{"formula": "Cs2HfI6", "sg": "Fm-3m", "case": "(111) surface, ending in CsI3 over Hf", "xc": "r²SCAN+rVV10", "surface energy [J/m²]": 0.1}
{"formula": "Bi₂Ge₂O₇", "sg": "C2/m", "case": "(010) slab, outermost layer Bi, subsurface 2 O, from the bulk band edges", "xc": "HSE06", "ionization potential [eV]": 6.1}
{"formula": "CsCuUSe3", "sg": "Cmcm", "case": "(010) surface, ending in Cs over 2 Se", "xc": "r²SCAN+rVV10", "calculated gap at face [eV]": 0.44}
{"formula": "alpha-NdB₃O₆", "case": "Hᵢ defect, in the growth environment that most promotes this defect", "xc": "r²SCAN with HSE06 band edges", "formation energy with Fermi level at valence band top (charge +1) [eV]": -1.70, "formation energy with Fermi level at valence band top (charge -1) [eV]": 5.46}
{"formula": "magnesium tin nitride (MgSnN₂)", "sg": "I4̄2d", "case": "Sn_N defect, in equilibrium with the host's decomposition products", "xc": "r²SCAN with HSE06 band edges", "formation energy with Fermi level at valence band top (charge +3) [eV]": 1.53, "formation energy with Fermi level at valence band top (charge +2) [eV]": 2.75, "formation energy with Fermi level at valence band top (charge +1) [eV]": 3.96, "formation energy with Fermi level at valence band top (charge 0) [eV]": 5.57, "formation energy with Fermi level at valence band top (charge -1) [eV]": 8.20}
{"formula": "titanium nickel gallium antimonide (Ti₂Ni₂GaSb)", "sg": "I4̄2d", "case": "V_Sb defect", "xc": "r²SCAN with HSE06 band edges", "remark": "further charges may be stable", "transition level above valence band (+1/0) [eV]": 0.49, "transition level below conduction band (+1/0) [eV]": 0.22}
{"formula": "Y₃ONS₂", "sg": "C2/m", "case": "C_N defect", "xc": "r²SCAN with HSE06 band edges", "emission width at 300 K (hole capture at charge -1) [eV]": 0.44}
{"formula": "IrSbTe", "sg": "P213", "case": "Br on Te's site", "xc": "HSE06", "remark": "further charges may be stable", "transition level above valence band (+1/0) [eV]": 1.23, "transition level below conduction band (+1/0) [eV]": 0.03}
{"formula": "BS₂", "sg": "P2₁/c", "case": "Cl_S defect, 4e site at (0.24, 0.03, 0.27), most favorable growth conditions for the defect", "xc": "r²SCAN+rVV10 with HSE06 band edges", "formation energy with Fermi level at valence band top (charge +1) [eV]": 1.03, "formation energy with Fermi level at valence band top (charge 0) [eV]": 1.91, "formation energy with Fermi level at valence band top (charge -1) [eV]": 3.57}
{"formula": "B1 SrSe", "experiment": "smallest direct gap = 4.47 eV (NaCl type, single crystal, 2 K, direct gap at X point)", "xc": "r²SCAN+rVV10", "calculated least direct gap [eV]": 3.18}
{"formula": "β-Ga2O3", "sg": "C2/m", "case": "Ca on Ga's site next to N on O's site", "xc": "HSE06", "remark": "Ca_Ga–N_O(+1) has rearranged away from the named sites; the host may rearrange around Ca_Ga–N_O(+1)", "metastable transition level above valence band (+2/+1) [eV]": 1.11, "metastable transition level below conduction band (+2/+1) [eV]": 3.07, "metastable transition level above valence band (+1/0) [eV]": 2.28, "metastable transition level below conduction band (+1/0) [eV]": 1.90}
{"formula": "calcium manganese oxide (Ca₂MnO₄)", "sg": "I4/mmm", "case": "(101) slab, outermost layer half a layer of O, subsurface Ca", "xc": "r²SCAN+U", "surface energy [J/m²]": 1.4}